{"compound": "MoTi", "space_group": "Cmmm", "system": "uniaxial strain ε = -1.6% along [010]", "method": "SevenNet-l3i5 (machine-learned potential)", "lowest q = 0 optical phonon frequency ν_opt (minus sign if imaginary) [cm-1]": 110.9}